DFT results

According to r²SCAN+rVV10, Sn (I4/mmm) has a magnetic moment per atom of 0.00 μ_B/atom.

At the r²SCAN+rVV10 level, the (102) face of YGeS (P4/nmm) shows a surface energy γ of 0.77 J/m².

At the r²SCAN level, the (20-21) face of HfTi₂ (P6/mmm) shows a work function φ of 3.30 eV.

According to HSE06, BaZrN₂ (P4/nmm) has a ΔHf of -1.38 eV per atom.

According to r²SCAN, the (100) face of ordered Sn₀.₁₂₅Ge₀.₅Si₀.₃₇₅ (P-43m) (remark: may be polar) has a surface energy γ of 1.13 J/m².

According to r²SCAN+rVV10, Al3PS3 (Pmn21) has a ρ_calc of 2.31 g/cm^3, a signed distance to the hull of all other phases (positive above) of 26 meV/atom and an E_coh per atom of 4.51 eV per atom.

At the r²SCAN level, the (11-22) face of AgHfTi₂S₆ (P-31m) shows a work function φ of 5.47 eV.

According to r²SCAN, TiTaMo4 (P4/mmm) has a magnetic moment per atom of 0.00 μ_B/atom.

Experiment gives ZnS (phase not stated) an ionisation energy of 7.5 eV. According to r²SCAN+rVV10, the (10-10) face of hexagonal ZnS has a VBM depth below vacuum of 6.24 eV.

At the r²SCAN level, Ni₃Pd (P6₃/mmc) shows a volume of 11.8 A^3/atom.

According to r²SCAN, Zr2GaSi3 (Amm2) has a ΔHf of -0.65 eV per atom.

At the r²SCAN level, the (211) face of Zr₂NbSi₂ (P4/mbm) shows a surface energy γ of 2.17 J/m².

According to r²SCAN, Ba₂NiPt₂ (P-3m1) has a rigidity modulus of 11 GPa and a modulus of elasticity in tension of 29 GPa.

According to r²SCAN+rVV10, Pb3MgSe4 (Cmmm) has a volume of 26.9 A^3/atom.

At the r²SCAN level, LuPtB₃ (Cmcm) shows a volume of 10.7 A^3/atom.

According to r²SCAN, NaLiTe (Pnma) has a r2SCAN electronic dielectric constant of 4.80.